DFT results

Within r2SCAN+rVV10 with HSE06 band edges, Mo-site Zn in 2H-molybdenum disulphide (at the chemical-potential limit giving the lowest formation energy, Δμ(Zn) = -1.95 eV, Δμ(Mo) = -2.97 eV (elemental references)) (remark: not checked against measurements) is found to have an E_f(q = 0, EF = E_VBM) of 4.26 eV, an E_f(q = -1, EF = E_VBM) of 4.65 eV, an E_f(q = -2, EF = E_VBM) of 5.70 eV and a formation energy (EF = Eg/2) of 3.91 eV.

Al on Hf's site in monoclinic HfO2 [P21/c] (charge -1) was studied in HSE06, where its d(Al–O) for the 4th–5th nearest O atoms equals 2.06 Å, its Al–O stretching force constant for the 4th to 5th nearest O atoms equals -1.6 eV/Å², its 6th shortest Al–O interatomic distance equals 2.14 Å, its bond-stretching force constant k between Al and its 6th closest O atom equals -3.1 eV/Å², its 7th shortest Al–O interatomic distance equals 2.78 Å and its bond-stretching force constant k between Al and its 7th closest O atom equals -1.8 eV/Å².

Within ωB97M-V/SMD//B3LYP-D4, the aqueous reaction of water with the SiBN model cluster Si(NH2)3-NHBH2 that breaks the Si–N bond (pure water, 3 explicit water molecules added, via the associative pathway) (remark: this method missed its lab check; the change with temperature is unreliable; probably overstates the barrier, as another protonated group would leave first; ωB97M-V's Si-N barriers are far below those from measured etch rates) is found to have an effective activation Gibbs energy at 80 °C (maximum rise above the lowest preceding minimum, reactants and off-path minima included) of 100.4 kJ mol⁻¹, a common logarithm of the transition-state theory (TST) rate per bond per second in pure water at 80 °C of -2.0, an effective activation Gibbs energy at 160 °C (maximum rise above the lowest preceding minimum, reactants and off-path minima included) of 103.5 kJ mol⁻¹ and a common logarithm of the transition-state theory (TST) rate per bond per second in pure water at 160 °C of 0.5.

Within RPBE//PBE0-D3(BJ), the gas-phase reaction Al(CH3CH(CH2)CH3)2(CH3) → Al(CH3CH(CH2)CH3)(CH3) + CH3CH(CH2)CH3 (remark: not checked against measurements) is found to have a ΔH_rxn at 298 K of 268.4 kJ mol⁻¹.